At the r2SCAN+rVV10 level, Fr2SeCl6 (space group Fm-3m) shows a computed direct band gap of 2.96 eV, a computed fundamental gap including spin–orbit effects of 2.75 eV and a computed minimum vertical band gap in the presence of SOC of 2.94 eV.

According to r2SCAN meta-GGA, YMn3Al9 (space group C2/m) has a heat of formation of -0.33 eV/atom.

At the r2SCAN meta-GGA level, Y6PtS5 (space group C2/m) shows a distance between the nearest yttrium and platinum atoms of 2.77 Å and a distance between the nearest yttrium and sulfur atoms of 2.78 Å.

At the r2SCAN meta-GGA level, Sr8In2Si (space group Immm) shows a Sr 4d partial density of states at the Fermi level per eV per Sr atom of 0.25, an In 5s partial density of states at the Fermi level per eV per In atom of 0.013, an In 5p partial density of states at the Fermi level per eV per In atom of 0.10 and a Si 3p partial density of states at the Fermi level per eV per Si atom of 0.088.

According to r2SCAN+rVV10, RbBiGe2Cl8 (space group P-1) has a size of the Bi NMR quadrupolar coupling CQ of 181 MHz, a highest-frequency Bi NQR line of 28.7 MHz, an electric field gradient Vzz at Ge of -12.1 ×10²¹ V/m², an EFG asymmetry (Ge) of 0.43, a size of the Ge NMR quadrupolar coupling CQ of 57.4 MHz and a highest-frequency Ge NQR line of 9.43 MHz.

According to r2SCAN meta-GGA, CaAg5F8 (space group I-4) has an absolute difference between majority- and minority-spin VBM energies of 0.07 eV and an opposite-spin conduction band edge above the CBM of 1.17 eV.

According to r2SCAN+U, Mn5Cr3O16 (space group Cm) has a V/N of 10.2 Å^3/atom.

At the r2SCAN meta-GGA level, LaAuIn2 (space group Cmcm) shows an electron occupation of the 5d subshell per lanthanum atom of 2.2, an EF-referenced center of mass of the occupied La 5d partial DOS of -2.50 eV, an electron occupation of the 4f subshell per lanthanum atom of 0.2, an EF-referenced center of mass of the occupied La 4f partial DOS of -1.84 eV, an electron occupation of the 5d subshell per gold atom of 9.5 and an EF-referenced center of mass of the occupied Au 5d partial DOS of -5.13 eV.

According to r2SCAN+rVV10, C10H12AgN5O3 (space group C2/c) has an energy offset between the first and second valence bands of 0.00 eV.

According to r2SCAN meta-GGA, TiCuSn (space group P63/mmc) has a size of the Cu NMR quadrupolar coupling CQ of 3.19 MHz, a highest-frequency Cu NQR line of 1.60 MHz, an electric field gradient Vzz at Sn of 10.7 ×10²¹ V/m² and an EFG asymmetry (Sn) of 0.01.

At the r2SCAN meta-GGA level, ZnGeAs2 (space group R3m) shows an average interband contribution to Im(ε) in the 800–2500 nm range of 7.4.

According to r2SCAN+rVV10, Tl5PS4F2 (space group Amm2) has a heat of formation of -0.91 eV/atom.

According to r2SCAN meta-GGA, Hf10VSb5 (space group I422) has an electron occupation of the 5p subshell per antimony atom of 3.6 and an EF-referenced center of mass of the occupied Sb 5p partial DOS of -4.09 eV.

According to r2SCAN meta-GGA, La4RhPt2 (space group C2/m) has a distance between the nearest lanthanum and platinum atoms of 2.91 Å and a distance between the nearest lanthanum and rhodium atoms of 2.93 Å.

At the r2SCAN+rVV10 level, C16H6CoN10 (space group P2_1/c) shows an E_hull of 440 meV per atom, a cohesion energy of 5.44 eV/atom and a mass density of 1.62 g/cm^3.

At the r2SCAN meta-GGA level, La6WO12 (space group R-3) shows an average Bader charge of La of 2.14 e, an average Bader charge of W of 3.14 e and an average Bader charge of O of -1.33 e.

According to r2SCAN meta-GGA, Li2AgRhBr6 (space group R3) has an E_hull of 40 meV per atom, a cohesion energy of 2.93 eV/atom and a mass density of 4.89 g/cm^3.

According to r2SCAN meta-GGA, LaRh2Sn (space group P6_3/mmc) has a distance between the nearest rhodium and tin atoms of 2.69 Å and a distance between the nearest lanthanum and rhodium atoms of 3.08 Å.

At the r2SCAN+rVV10 level, RbPd2Se3 (space group R-3m) shows a computed band-gap energy of 0.81 eV.

According to r2SCAN + spin-orbit coupling, C38H38O4 (space group P-1) has a SOC-induced valence-band spin splitting of 0.00 meV, a valence-band spin-splitting constant of 0.00 eV Å, a conduction-band spin splitting of 0.00 meV and a conduction-band spin-splitting constant α of 0.00 eV Å.

According to r2SCAN+U, Sr3Hf2VO9 (space group C2/m) has a magnitude of the V spin magnetic moment with spin-orbit coupling of 0.77 Bohr magnetons.

At the r2SCAN+rVV10 level, Cs2ZrAs2 (space group Ibam) shows an energy offset between the first and second valence bands of 0.61 eV.

At the r2SCAN meta-GGA level, Li3SmTb2S6 (space group C2/m) shows an average electron effective mass of 0.47 m_e.

According to r2SCAN meta-GGA, G-phase Ta6Ni16Ge7 has a G of 103 GPa, a modulus of elasticity of 269 GPa, a negative ratio of transverse to axial strain of 0.30, a mass density of 11.6 g/cm^3, a bulk modulus (K) of 228 GPa and a universal anisotropy index A^U of 0.00.